Computed values

* monoclinic YWAs3 [P2_1/m]: DFT (r2SCAN) R at 589 nm 36.67 %, n at 589 nm 2.522, optical extinction coefficient at a wavelength of 589 nm 1.877, n at 193 nm 1.488, optical extinction coefficient at a wavelength of 193 nm 1.645
* tetragonal Rb2SbSeCl5 [I4mm]: hybrid DFT (HSE06) R at 589 nm 9.483 %, n at 589 nm 1.885, optical extinction coefficient at a wavelength of 589 nm 0.079, n at 193 nm 2.349, optical extinction coefficient at a wavelength of 193 nm 0.149